Computed values

- gas-phase dissociation GeCl2(NEtMe)⁻ → GeCl2⁻ + NEtMe: ωB97M-V//ωB97X-D3(BJ) (remark: not checked against measurements) ΔE_diss(0 K) 2.78 eV
- the aqueous cleavage of the Zn-O bond of Zn(OH)(H2O)2-OGa(OH)2(H2O) (a cluster model of an oxide of In, Ga, Zn or Sn, such as IGZO or ITO) by H3PO4, 3 further explicit waters, etchant at 1 mol/L, a path on which the metal first binds the new group: ωB97M-V/C-PCM//B3LYP-D4 (remark: this method missed its lab check; the metal has fewer neighbors than in many solids, so may react far more easily than its film; the metal may hold too few waters; ωB97M-V's barriers on metals are below measured ones; forms with a further bridge, which can be much lower, were left out) Gibbs free energy barrier at 25 °C (largest rise from the reactants or any preceding minimum) 20.7 kJ/mol, common logarithm of the transition-state theory (TST) rate per bond per second in 1 molar etchant at 25 °C 9.2